DFT results

With r2SCAN meta-GGA, we obtain for CoCuAl12 (R-3) a density of states within about 0.4 eV of the Fermi level of 0.382 states/eV per atom.

With DFT (PBEsol), we obtain for Zn6Te5O (I222) a density of states within about 0.4 eV of the Fermi level of 0.126 states/eV per atom.